formula & case & theory & remark & log k (base 10, k in s⁻¹) for the surface reaction from the adsorbed state at 250 °C \\
\hline
non-crystalline HfO2 with 6.7 surface OH groups per square nanometer & reaction O-H* + HfCp(OMe)3 → O-Hf(OMe)3* + CpH (HfCp(OMe)3 = (cyclopentadienyl)trimethoxohafnium) at a full inhibitor layer of aniline (bound by aniline + OH* → C6H6N* + H2O; 4.2 per nm²), less one molecule per cell,, supercell area 1.19 nm², p_gas = 10 Pa & transition-state theory on ωB97M-V//r2SCAN+rVV10 & not checked against measurements; a higher saddle may lie on the way; one patch of a glass that a learned potential made; the top may be a constrained point on the way into the layer; with estimated vibrations & -0.2 \\